Q: What does ωB97X-D3(BJ) give for gaseous MoCl2(CO)3⁻ (doublet, anion of: tricarbonyldichloromolybdenum)?
A: The smallest C-Mo-Cl angle is 88 degrees, the largest C-Mo-Cl angle is 174 degrees and the Cl-Mo-Cl angle is 95 degrees.